Within HSE06 on r2SCAN geometries, an In atom (bonded to 5 O; 3.90 Å from the defect) at an O vacancy holding two H (charge +2; as one H on metal and a hydroxyl; the missing O was bonded to 2 In and 1 Zn; nearest metals Zn at 1.9 Å, In at 2.0 Å, In at 2.0 Å, In at 3.2 Å and Zn at 3.9 Å) in a-InZnO (In:Zn = 1:2) (remark: such values missed their lab check, which had only other elements; a learned potential made the glass) is found to have a ¹¹⁵In NMR quadrupolar coupling parameter C_Q of 151 MHz.

An O atom (bonded to 1 Hf at 2.10 Å, 2 Zr at 2.10 to 2.19 Å and 1 Mg at 2.11 Å; bonded to the added Mg; 3.8 Å into the orthorhombic Hf0.5Zr0.5O2 from the electrode's outer plane that the polarization points towards) at Mg on Hf's site (3.0 Å into the orthorhombic Hf0.5Zr0.5O2 from the electrode's outer plane that the polarization points towards) in a stack of orthorhombic Hf0.5Zr0.5O2 between TiN(111) electrodes with 5.6 more O per nm² was studied in PBEsol ΔSCF on r2SCAN geometries (remark: atoms' shifts narrowly missed their lab check; one small model of the interface; the oxide has a head-to-head domain wall; the shift's zero is unsure by a few tenths of an eV), where its O 1s core-level binding-energy shift relative to the mean line 3 to 5.5 Å from the metal in the defect-free orthorhombic Hf₀.₅Zr₀.₅O₂ equals -0.14 eV, its initial-state part of the O 1s shift (relative to the mean line 3 to 5.5 Å from the metal in the orthorhombic Hf0.5Zr0.5O2 without the defect) equals -0.13 eV and its final-state (screening) part of the O 1s shift (relative to the mean line 3 to 5.5 Å from the metal in the orthorhombic Hf0.5Zr0.5O2 without the defect) equals -0.01 eV.

Within RPBE, Au self-diffusion along the Σ5 (210)[001] symmetrical tilt grain boundary in face-centred cubic Au (remark: the same calculation in r2SCAN missed its lab check; may depend on the cell's width) is found to have an activation energy difference relative to bulk diffusion, along the easiest direction of -0.34 eV.

the gas-phase ion-pair formation e⁻ + GaCl(NEt2) → GaCl⁻ + NEt2⁺ (rearranged) + e⁻ was studied in CCSD(T)//ωB97X-D3(BJ) (remark: not checked against measurements), where its thermodynamic energy threshold E_thr at 0 K equals 5.83 eV.

CH₃ adsorbed on (110)-oriented, Al/Ir-terminated IrAl after prior adsorption of 9.8 F atoms per nm² (supercell area of 1.02 nm²) was studied in rev-vdW-DF2 (remark: the surface itself rearranges; the layer rearranges into a higher form than its reference, and a lower one may exist; an adsorbed state may be short-lived; the layer has a lower arrangement that the search missed; the search may have missed a lower arrangement of the layer; may include a further rebuilding of the surface), where its Bader charge on the adsorbate (net) equals -0.27 e, its work-function difference between the surface with and without the adsorbate equals 0.01 eV and its highest unscaled harmonic adsorbate frequency ω_max equals 3047 cm^-1.

Within r2SCAN+rVV10, the band of the antisymmetric C-H stretch of CH3 bonded to Al (4 modes per cell) at the reacting site after the step Hf-O-H* + AlMe3 → Hf-O-AlMe2* + CH4 (earlier: HfCl4 binds at O-H and loses Cl as HCl, then H2O replaces the grafted group's Cl with OH, releasing HCl (three times)) on hydroxylated α-cristobalite SiO₂(101) (single silanols, 4.9 OH/nm²) (1.6 nm² surface cell) (remark: such values missed their lab check in r2SCAN+rVV10; the product may have lower forms) is found to have a lowest harmonic normal-mode frequency within the band of 3064 cm^-1 and a harmonic frequency ω of the band's highest-frequency mode of 3076 cm^-1.

Within LC-ωPBE-D3(BJ)/SMD//B3LYP-D4 with no outer waters, the aqueous conversion of [Ti(NO3)(H2O)5]²⁺ (pentagonal bipyramidal, doublet, ligand bound by 2 O) to [Ti(NO3)(H2O)7]²⁺ (square antiprismatic, doublet, ligand bound by 1 O) (balanced by liquid water; ligand, in any protonation state: nitrate) (remark: not checked against measurements) is found to have a standard ΔG at 25 °C of 52.1 kJ mol⁻¹.

HCOOH* dissociating to HCO* + OH* on Ru(10-15) carrying 1.8 preadsorbed ethylbenzene per square nanometre (1.69 nm² cell, PhEt: ethylbenzene) was studied in harmonic transition-state theory on optB88-vdW//rev-vdW-DF2 (remark: the same calculation in rev-vdW-DF2 missed its lab check on clean surfaces' barriers), where its log10 of the reverse rate constant in s⁻¹ at 300 °C, per site at unit coverages equals 3.2.

Within r2SCAN meta-GGA, an O atom (bonded to 2 In and 2 Ga; 2.66 Å from the defect) at an O vacancy (charge 0; the missing O was bonded to 1 In and 2 Ga; nearest metals In at 1.3 Å, Ga at 1.8 Å, Ga at 2.4 Å, In at 3.3 Å and Zn at 3.5 Å) in a-InGaZnO (In:Ga:Zn = 2:3:1) (remark: not checked against measurements; a learned potential made the glass; with the core hole its sign may differ) is found to have an initial-state O 1s core-level binding energy shift relative to the O average in the defect-free film of 0.32 eV and a ΔEB(O 1s, initial state) with respect to the same site in the defect-free cell of 0.36 eV.

a short-circuited Pt(111)/Hf₀.₅Zr₀.₅O₂(111)/Pt(111) capacitor with the film in the ferroelectric Pca2_1 phase (6 cation planes thick, ordered alloy, fcc Pt strained to fit the film, abrupt single-domain model, polarization counted from cubic fluorite, with Si in place of all the outermost cations at its top interface, polarized away from the top interface) was studied in PBEsol on r2SCAN+rVV10 geometries (remark: not checked against measurements; an electrode reconstructed; rough, as the potential in the film isn't linear; the film became distorted at an interface; an electrode reconstructed in the reference capacitor), where its top-interface n-type SBH change from its stoichiometric value equals 1.06 eV.

gaseous Mn(EtCp)(OH)⁻ (quintet, anion of: (ethylcyclopentadienyl)(hydroxo)manganese) was studied in ωB97X-D3(BJ), where its center-to-ligand d_min(Mn–C) equals 2.408 Å, its longest Mn(center)–C(ligand) distance equals 2.678 Å, its Mn–O distance equals 1.889 Å and its EtCp-Mn-O angle equals 139 degrees.

The [001] step on the (110) surface of Rh [Fm-3m, cubic] (obtained from the unreconstructed stepped (210) surface with single-layer steps and 4.0 Å terraces) was studied in LDA on rescaled PBEsol geometries (remark: the same calculation in r2SCAN+rVV10 missed its lab check), where its step energy per repeat unit along the edge equals 322 meV and its E_step per unit length equals 85.9 meV/Å.

Mg on Si's site next to S on C's site in 4H-SiC [P63mc] (4H polytype, charge +1, spin 1/2, on the quasi-cubic site of C and the quasi-cubic site of Si, about C1 symmetry, nucleus: C with 3 Si at 1.85 to 1.87 Å and 1 Mg at 2.10 Å, with the most spin) was studied in r2SCAN on HSE06 geometries, where its atomic spin population (Voronoi partitioning) equals 0.405 electrons.

Within r2SCAN+rVV10, HfO₂ (polar orthorhombic, No. 29) doped with La and V on 6.25% and 6.25% of the cation sites respectively (σ = 0, single SQS configuration, Hf₂₈La₂V₂O₆₄) (remark: not checked against measurements) is found to have a ⟨ε∞⟩ of 4.93.

The band of the antisymmetric C-H stretch of CH2 bonded to C and Ru (2 modes per cell) at the reacting site after the step Ru(dmbd)(CO)3 → Ru(dmbd)(CO)2* + CO* (dmbd = 2,3-dimethylbutadiene) on pristine W(110) (1.1 nm² surface cell) was studied in rev-vdW-DF2 (remark: not checked against measurements; the product may have lower forms), where its IR band intensity per simulation cell (electric field along the surface normal) equals 0.4 km/mol.

The iron-gold pair (Feᵢ–Au(Si)) in Si-I (charge +1, spin 1, about Cs symmetry, nucleus: Si with 4 Si at 2.35 to 2.41 Å and 1 Fe at 2.66 Å, 2.66 Å from the atom with the most spin) was studied in PBEsol on HSE06 geometries (remark: another electronic state than HSE06's; may be spin-contaminated), where its atomic spin population (Voronoi partitioning) equals 0.014 electrons.